* AlC2LiO6 (R-3): hybrid DFT (HSE06) theoretical Eg 6.81 eV
* GaInPb2Te5 (Cm): r²SCAN+rVV10 theoretical Eg 0.00 eV
* LiMoO2 (R-3m): r²SCAN+U theoretical Eg 3.54 eV
* Mo2O5 (molybdenum(V) oxide) (P-1): r²SCAN+U theoretical Eg 1.28 eV
* MnRhB (Amm2): DFT (r2SCAN) theoretical Eg 0.00 eV
* AgCuO2 (C2/m): hybrid DFT (HSE06) theoretical Eg 1.11 eV
* GaRuO4 (P21212): hybrid DFT (HSE06) theoretical Eg 1.54 eV
* MnSi (P4/mmm): DFT (r2SCAN) theoretical Eg 0.00 eV; vs experiment: MnSi (P213): band gap 0 eV (a metal, no gap)
* MnTiF6 (manganese(II) hexafluorotitanate) (R-3): r²SCAN+U theoretical Eg 2.78 eV
* Ba4MnFeNbSbO12 (P42mc): hybrid DFT (HSE06) theoretical Eg 2.63 eV
* BPSe3Te (R3m): r²SCAN+rVV10 theoretical Eg 0.00 eV
* GaO5TiY (Pbam): DFT (r2SCAN) theoretical Eg 2.79 eV